r2SCAN run on anatase TiO2 in I41/amd, Zn on Ti's site (remark: the spin is unsure; this charge state isn't settled) finished: local moment on the Zn atom (charge +1, in its PAW sphere) = 0.00 μB